Calculated properties

[r²SCAN] TaRhNi4 (F-43m): E_form = -0.28 eV/atom